GdMoB4 (211) (Pbam, #55)
functional: r²SCAN
surface energy per unit area: 2.46 J m-2

TiNbSn (Cmcm), (010) surface
functional: r²SCAN
surface energy per unit area: 1.09 J m-2

barite-type KClO4 (110)
functional: r²SCAN
surface energy per unit area: 0.19 J m-2

MgMnTe2 (01-15) (R3m, #160)
functional: r²SCAN+rVV10
remark: may be polar
surface energy per unit area: 0.61 J m-2

ZrAs2 (001) (Pnma, #62)
functional: r²SCAN
remark: perhaps lowered by a distortion
surface energy per unit area: 1.06 J m-2

TiAl3-type Pd3Tl (112)
functional: r²SCAN
surface energy per unit area: 1.14 J m-2

Cs2Pb2Te3 (20-1) (C2/c, #15)
functional: r²SCAN+rVV10
remark: perhaps lowered by a distortion
surface energy per unit area: 0.23 J m-2

3R-NbSe2 (0001)
functional: r²SCAN+rVV10
surface energy per unit area: 0.19 J m-2

MgPa2O6 (101) (Immm, #71)
functional: r²SCAN
surface energy per unit area: 0.79 J m-2

Na2NiCrF7 (013) (Imma, #74)
functional: r²SCAN
surface energy per unit area: 0.75 J m-2

YPt2Sn (P63/mmc), (11-20) surface
functional: r²SCAN+rVV10
surface energy per unit area: 1.59 J m-2

PdZn3 (110) (I4/mmm, #139)
functional: r²SCAN
surface energy per unit area: 1.33 J m-2

FeZn (101) (P4/mmm, #123)
functional: r²SCAN
surface energy per unit area: 1.74 J m-2

MoGa15Ge4Sb8Te4 (P1), (01-1) surface
functional: r²SCAN+rVV10
surface energy per unit area: 0.75 J m-2

chalcopyrite BeGeAs2 (114)
functional: r²SCAN+rVV10
remark: may be polar
surface energy per unit area: 1.18 J m-2

La4As3 (I-43d), (111) surface
functional: GGA-PBEsol
surface energy per unit area: 1.07 J m-2